Computed values

Calculations on the fluorite-type lanthanum dihydride(110) surface (space group Fm-3m, cubic) (d_slab = 9.9 Å) with revPBE+D3(BJ) yield a near-Fermi-level density of states (DOS, window half-width ≈ 0.2 eV) of 0.303 states/eV per atom.
Calculations on a Se_Te^0 center (next to 1 Ti and 2 Zr) in a sheet of ordered Zr0.5Ti0.5SeTe (36-atom host supercell, chemical potentials taken from the elemental phases) with DFT (r2SCAN) (remark: doubtful: it includes the strain energy of another functional's geometry) yield an energy of formation of -0.7 eV.
Calculations on ordered Pb2AlTa0.5Nb0.5O6 (space group I4/mmm, tetragonal) with DFT (PBEsol) yield a ρ_calc of 9.223 g/cm^3, a ⟨dNN⟩ of 2.082 angstrom, a lattice parameter along the a axis of 5.577 angstrom, a c-axis length of 15.61 angstrom, a mean Ta–neighbor distance (6 nearest neighbors) of 1.976 angstrom and a mean Nb–neighbor distance (6 nearest neighbors) of 1.974 angstrom.
With HSE06@PBE, we obtain for ordered Hf0.5Zr0.5SSe (space group Cm, monoclinic) a computed band gap Eg of 1.3 eV.
Calculations on the CoNiRu(010) surface (space group Imm2, orthorhombic) (d_slab = 5.3 Å) with DFT (PBEsol) yield a near-Fermi-level density of states (DOS, window half-width ≈ 0.2 eV) of 1.774 states/eV per atom.
Calculations on Pt3Te2Se2S2 (space group P1, triclinic) with DFT (PBEsol) yield a volume per atom of 20 A^3/atom.
With PBE+D3(BJ), we obtain for a V_As^0 center in zincblende aluminum arsenide (32-site supercell) a computed largest gap near EF of 0.929 eV and a computed gap between the highest occupied and lowest unoccupied levels of 0.000 eV. As measured, undoped AlAs (zinc blende, F-43m) has a band gap of 2.15 eV (300 K, indirect).
Calculations on the Cu4OS(110) surface (space group P-43m, cubic) (d_slab = 6.4 Å) with SevenNet-0 (machine-learned potential) yield a surface energy σ of 0.5 J m-2.
With DFT (PBEsol), we obtain for the InAl2As2Sb(100) surface (space group Imm2, orthorhombic) (d_slab = 6.3 Å) a CBM depth below vacuum of 4.9 eV.
With DFT (PBE), we obtain for a two-dimensional crystal of NbTeSe (remark: doubtful) a near-Fermi-level density of states (DOS, window half-width ≈ 0.4 eV) of 0.638 states/eV per atom.
With DFT (r2SCAN), we obtain for ordered HfNiSi0.5Ge0.5 (space group P-4m2, tetragonal) (remark: doubtful: it includes the strain energy of another functional's geometry) an alloy formation enthalpy from the F-43m parent compounds HfNiSi and HfNiGe of -0.225 meV per atom.
Calculations on the (110) surface of IrRhNiAl3 (space group P4mm) (4.2 Å film) with DFT (PBE) yield a near-Fermi-level density of states (DOS, window half-width ≈ 0.2 eV) of 0.587 states/eV per atom.